Simulation summary

formula  case  functional  remark  result
5-layer stack of MoS2 in AbA CaC BcB AbA BaB stacking  sites lettered from the bottom, anions in capitals  rev-vdW-DF2 with spin-orbit coupling  not checked against measurements  conduction band minimum relative to the vacuum above (at 0.53 of the way from Γ to K) -4.559 eV; share of the conduction band minimum on layer 1 from the bottom 1 %; share of the conduction band minimum on layer 2 from the bottom 7 %; share of the conduction band minimum on layer 3 from the bottom 24 %; share of the conduction band minimum on layer 4 from the bottom 47 %; share of the conduction band minimum on layer 5 from the bottom 20 %
5-layer stack of BN in Ab Bc Ca Ac Ca stacking  sites lettered from the bottom, anions in capitals  r²SCAN+rVV10  not checked against measurements  conduction band minimum relative to the vacuum above (at M) -1.245 eV; share of the conduction band minimum on layer 1 from the bottom 3 %; share of the conduction band minimum on layer 2 from the bottom 15 %; share of the conduction band minimum on layer 3 from the bottom 36 %; share of the conduction band minimum on layer 4 from the bottom 37 %; share of the conduction band minimum on layer 5 from the bottom 10 %
WSe₂ (5 layers, AbA BcB CaC AbA BcB stacking order)  sites lettered from the bottom, anions in capitals  HSE06 on r²SCAN+rVV10 geometries  not checked against measurements  conduction band minimum relative to the vacuum above (at 0.56 of the way from Γ to K) -3.699 eV; share of the conduction band minimum on layer 1 from the bottom 23 %; share of the conduction band minimum on layer 2 from the bottom 38 %; share of the conduction band minimum on layer 3 from the bottom 27 %; share of the conduction band minimum on layer 4 from the bottom 10 %; share of the conduction band minimum on layer 5 from the bottom 2 %
5-layer-thick WS₂ film stacked AbA-CaC-AcA-CaC-AbA  sites lettered from the bottom, anions in capitals  HSE06 on r²SCAN+rVV10 geometries  not checked against measurements  conduction band minimum relative to the vacuum above (at 0.53 of the way from Γ to K) -3.882 eV; share of the conduction band minimum on layer 1 from the bottom 6 %; share of the conduction band minimum on layer 2 from the bottom 25 %; share of the conduction band minimum on layer 3 from the bottom 38 %; share of the conduction band minimum on layer 4 from the bottom 25 %; share of the conduction band minimum on layer 5 from the bottom 6 %
5-layer stack of InSe in AbbA CaaC AbbA CaaC AbbA stacking  sites lettered from the bottom, anions in capitals  r²SCAN+rVV10  not checked against measurements  conduction band minimum relative to the vacuum above (at Γ) -4.574 eV; share of the conduction band minimum on layer 1 from the bottom 14 %; share of the conduction band minimum on layer 2 from the bottom 22 %; share of the conduction band minimum on layer 3 from the bottom 28 %; share of the conduction band minimum on layer 4 from the bottom 22 %; share of the conduction band minimum on layer 5 from the bottom 14 %
MoSe₂ (5 layers, AbA BcB CaC AbA BcB stacking order)  sites lettered from the bottom, anions in capitals  r²SCAN+rVV10  not checked against measurements  conduction band minimum relative to the vacuum above (at 0.56 of the way from Γ to K) -4.245 eV; share of the conduction band minimum on layer 1 from the bottom 25 %; share of the conduction band minimum on layer 2 from the bottom 40 %; share of the conduction band minimum on layer 3 from the bottom 25 %; share of the conduction band minimum on layer 4 from the bottom 9 %; share of the conduction band minimum on layer 5 from the bottom 2 %
5-layer stack of H-MoTe2 in AbA CaC AbA CaC AbA stacking  sites lettered from the bottom, anions in capitals  r²SCAN+rVV10  not checked against measurements  conduction band minimum relative to the vacuum above (at 0.60 of the way from Γ to K) -4.011 eV; share of the conduction band minimum on layer 1 from the bottom 8 %; share of the conduction band minimum on layer 2 from the bottom 28 %; share of the conduction band minimum on layer 3 from the bottom 28 %; share of the conduction band minimum on layer 4 from the bottom 28 %; share of the conduction band minimum on layer 5 from the bottom 8 %